Calculated properties

hexagonal Ta5Zn (P-62m) | HSE06 | computed band gap: 0.00 eV
tetragonal GeIrMoSi (P4mm) | PBEsol | formation energy: -0.21 eV per atom
trigonal HgSe2Te2Zn3 (P3m1), ε_[11-20] = +1.5%, uniaxial | r2SCAN | volume: 27.4 Å³ per atom
monoclinic As7Ca5P (Cm) | PBEsol | mean electron effective mass: 0.40 electron masses